Calculated properties

ordered TiCu$_2$Ga$_{0.5}$Al$_{0.5}$ (P4/mmm, #123)
functional: r2SCAN
ε$_2$ at 0.5 eV excluding the intraband (Drude) term: 4.2
ε$_2$ at 0.75 eV excluding the intraband (Drude) term: 13
ε$_2$ at 1 eV excluding the intraband (Drude) term: 18
ε$_2$ at 1.25 eV excluding the intraband (Drude) term: 20
ε$_2$ at 1.5 eV excluding the intraband (Drude) term: 20
ε$_2$ at 2 eV excluding the intraband (Drude) term: 12

HfTaV4 (F-43m)
functional: r2SCAN
ε$_2$ at 3 eV excluding the intraband (Drude) term: 18
ε$_2$ at 5 eV excluding the intraband (Drude) term: 10

Ga$_5$Co$_2$Ti (I4/mmm, #139)
functional: r2SCAN
ε$_2$ at 3 eV excluding the intraband (Drude) term: 15
ε$_2$ at 5 eV excluding the intraband (Drude) term: 15

YbCd (Pm-3m)
functional: r2SCAN
ε$_2$ at 3 eV excluding the intraband (Drude) term: 11
ε$_2$ at 5 eV excluding the intraband (Drude) term: 3.8

In$_5$Cu$_7$Zr (Imm2, #44)
functional: r2SCAN
ε$_2$ at 3 eV excluding the intraband (Drude) term: 21
ε$_2$ at 5 eV excluding the intraband (Drude) term: 6.6

Ag3Te2Cl2 (C2/m)
functional: r2SCAN+rVV10
ε$_2$ at 3 eV excluding the intraband (Drude) term: 5.0
ε$_2$ at 5 eV excluding the intraband (Drude) term: 6.3

Sn$_4$La$_3$ (Cmcm, #63)
functional: r2SCAN
ε$_2$ at 3 eV excluding the intraband (Drude) term: 14
ε$_2$ at 5 eV excluding the intraband (Drude) term: 9.2

Hf$_2$CS (R3m, #160)
functional: r2SCAN
ε$_2$ at 3 eV excluding the intraband (Drude) term: 9.9
ε$_2$ at 5 eV excluding the intraband (Drude) term: 9.7

Ga$_2$Au$_2$ZrCa (P$\bar{6}$m2, #187)
functional: r2SCAN
ε$_2$ at 3 eV excluding the intraband (Drude) term: 17
ε$_2$ at 5 eV excluding the intraband (Drude) term: 7.4

PtPd$_4$Ba$_2$Sb$_3$ (P$\bar{4}$m2, #115)
functional: r2SCAN
ε$_2$ at 3 eV excluding the intraband (Drude) term: 6.8
ε$_2$ at 5 eV excluding the intraband (Drude) term: 6.4

PtPdCaGe$_2$ (P4/nmm, #129)
functional: r2SCAN
ε$_2$ at 3 eV excluding the intraband (Drude) term: 5.7
ε$_2$ at 5 eV excluding the intraband (Drude) term: 6.1

Mn$_2$BiSrO$_6$ (I4mm, #107)
functional: r2SCAN+U
ε$_2$ at 3 eV excluding the intraband (Drude) term: 1.1
ε$_2$ at 5 eV excluding the intraband (Drude) term: 8.2

GaLa$_2$Si$_3$ (Pmm2, #25)
functional: r2SCAN
ε$_2$ at 0.5 eV excluding the intraband (Drude) term: 61
ε$_2$ at 0.75 eV excluding the intraband (Drude) term: 41
ε$_2$ at 1 eV excluding the intraband (Drude) term: 36
ε$_2$ at 1.25 eV excluding the intraband (Drude) term: 35
ε$_2$ at 1.5 eV excluding the intraband (Drude) term: 25
ε$_2$ at 2 eV excluding the intraband (Drude) term: 13

Sn$_3$AuIr$_4$La$_2$ (P$\bar{4}$m2, #115)
functional: r2SCAN
ε$_2$ at 3 eV excluding the intraband (Drude) term: 12
ε$_2$ at 5 eV excluding the intraband (Drude) term: 8.5

Au$_5$Ag$_4$Pd$_2$ (C2/m, #12)
functional: r2SCAN
ε$_2$ at 3 eV excluding the intraband (Drude) term: 7.6
ε$_2$ at 5 eV excluding the intraband (Drude) term: 4.7

Ca4Au3Si (Pmm2)
functional: r2SCAN
ε$_2$ at 0.5 eV excluding the intraband (Drude) term: 61
ε$_2$ at 0.75 eV excluding the intraband (Drude) term: 43
ε$_2$ at 1 eV excluding the intraband (Drude) term: 29
ε$_2$ at 1.25 eV excluding the intraband (Drude) term: 17
ε$_2$ at 1.5 eV excluding the intraband (Drude) term: 10
ε$_2$ at 2 eV excluding the intraband (Drude) term: 12

V$_5$GeSi$_2$ (I4/mcm, #140)
functional: r2SCAN
ε$_2$ at 3 eV excluding the intraband (Drude) term: 14
ε$_2$ at 5 eV excluding the intraband (Drude) term: 8.1

Pd7Sn3 (C2/m)
functional: r2SCAN
ε$_2$ at 3 eV excluding the intraband (Drude) term: 9.7
ε$_2$ at 5 eV excluding the intraband (Drude) term: 7.0

Mg3IrSi3 (C2/m)
functional: r2SCAN
ε$_2$ at 0.5 eV excluding the intraband (Drude) term: 39
ε$_2$ at 0.75 eV excluding the intraband (Drude) term: 31
ε$_2$ at 1 eV excluding the intraband (Drude) term: 24
ε$_2$ at 1.25 eV excluding the intraband (Drude) term: 19
ε$_2$ at 1.5 eV excluding the intraband (Drude) term: 18
ε$_2$ at 2 eV excluding the intraband (Drude) term: 18

IrWP (Pnma, #62)
functional: r2SCAN
ε$_2$ at 0.5 eV excluding the intraband (Drude) term: 11
ε$_2$ at 0.75 eV excluding the intraband (Drude) term: 15
ε$_2$ at 1 eV excluding the intraband (Drude) term: 23
ε$_2$ at 1.25 eV excluding the intraband (Drude) term: 24
ε$_2$ at 1.5 eV excluding the intraband (Drude) term: 28
ε$_2$ at 2 eV excluding the intraband (Drude) term: 28

ZrNiCu (I4mm)
functional: r2SCAN
ε$_2$ at 3 eV excluding the intraband (Drude) term: 25
ε$_2$ at 5 eV excluding the intraband (Drude) term: 11

MoV$_2$ (C2/m, #12)
functional: r2SCAN
ε$_2$ at 3 eV excluding the intraband (Drude) term: 22
ε$_2$ at 5 eV excluding the intraband (Drude) term: 13

Cu$_5$Pt$_5$Ba$_2$ (Pmmm, #47)
functional: r2SCAN
ε$_2$ at 0.5 eV excluding the intraband (Drude) term: 11
ε$_2$ at 0.75 eV excluding the intraband (Drude) term: 12
ε$_2$ at 1 eV excluding the intraband (Drude) term: 13
ε$_2$ at 1.25 eV excluding the intraband (Drude) term: 22
ε$_2$ at 1.5 eV excluding the intraband (Drude) term: 32
ε$_2$ at 2 eV excluding the intraband (Drude) term: 27

AuIrLa$_2$ (R$\bar{3}$m, #166)
functional: r2SCAN
ε$_2$ at 0.5 eV excluding the intraband (Drude) term: 60
ε$_2$ at 0.75 eV excluding the intraband (Drude) term: 18
ε$_2$ at 1 eV excluding the intraband (Drude) term: 14
ε$_2$ at 1.25 eV excluding the intraband (Drude) term: 22
ε$_2$ at 1.5 eV excluding the intraband (Drude) term: 27
ε$_2$ at 2 eV excluding the intraband (Drude) term: 14

SnZn$_3$Ca$_4$ (R$\bar{3}$m, #166)
functional: r2SCAN
ε$_2$ at 0.5 eV excluding the intraband (Drude) term: 41
ε$_2$ at 0.75 eV excluding the intraband (Drude) term: 15
ε$_2$ at 1 eV excluding the intraband (Drude) term: 9.3
ε$_2$ at 1.25 eV excluding the intraband (Drude) term: 10
ε$_2$ at 1.5 eV excluding the intraband (Drude) term: 15
ε$_2$ at 2 eV excluding the intraband (Drude) term: 13

Al$_2$PdRh (P4/mmm, #123)
functional: r2SCAN
ε$_2$ at 3 eV excluding the intraband (Drude) term: 6.7
ε$_2$ at 5 eV excluding the intraband (Drude) term: 5.5

YCu4Si2 (Cmmm)
functional: r2SCAN
ε$_2$ at 0.5 eV excluding the intraband (Drude) term: 58
ε$_2$ at 0.75 eV excluding the intraband (Drude) term: 25
ε$_2$ at 1 eV excluding the intraband (Drude) term: 24
ε$_2$ at 1.25 eV excluding the intraband (Drude) term: 18
ε$_2$ at 1.5 eV excluding the intraband (Drude) term: 12
ε$_2$ at 2 eV excluding the intraband (Drude) term: 11

Hf3NiCu2Zn3 (P-62m)
functional: r2SCAN
ε$_2$ at 3 eV excluding the intraband (Drude) term: 12
ε$_2$ at 5 eV excluding the intraband (Drude) term: 7.5

antiperovskite PdNi$_3$N
functional: r2SCAN
ε$_2$ at 3 eV excluding the intraband (Drude) term: 10
ε$_2$ at 5 eV excluding the intraband (Drude) term: 7.1

Ni$_6$Y$_3$Ge$_2$ (Im$\bar{3}$m, #229)
functional: r2SCAN
ε$_2$ at 0.5 eV excluding the intraband (Drude) term: 93
ε$_2$ at 0.75 eV excluding the intraband (Drude) term: 50
ε$_2$ at 1 eV excluding the intraband (Drude) term: 23
ε$_2$ at 1.25 eV excluding the intraband (Drude) term: 22
ε$_2$ at 1.5 eV excluding the intraband (Drude) term: 46
ε$_2$ at 2 eV excluding the intraband (Drude) term: 26

ordered SnTe$_{0.2}$S$_{0.8}$ (C2/m, #12)
functional: r2SCAN+rVV10
ε$_2$ at 3 eV excluding the intraband (Drude) term: 20
ε$_2$ at 5 eV excluding the intraband (Drude) term: 5.9

Hf$_4$C$_2$SbAs (P$\bar{6}$m2, #187)
functional: r2SCAN
ε$_2$ at 0.5 eV excluding the intraband (Drude) term: 64
ε$_2$ at 0.75 eV excluding the intraband (Drude) term: 42
ε$_2$ at 1 eV excluding the intraband (Drude) term: 38
ε$_2$ at 1.25 eV excluding the intraband (Drude) term: 27
ε$_2$ at 1.5 eV excluding the intraband (Drude) term: 21
ε$_2$ at 2 eV excluding the intraband (Drude) term: 16